| Crystal | Symmetry | Functional | Result |
|---|---|---|---|
| BaPt₃Se₄ | Pm-3n | a learned potential, on a structure that the potential relaxed and DFT didn't | V_MLIP (MLIP-relaxed geometry, not DFT-relaxed) 21.85 A^3/atom; ΔE_f with both energy and relaxation from an ML potential instead of DFT -0.659 eV/atom; MLIP energy above competing phases (MLIP-relaxed structure, no DFT relaxation) 190 meV atom⁻¹ |
| MgTeO4 | I41md | DFT-r2SCAN | net magnetic moment μ 0.00 Bohr magnetons per atom |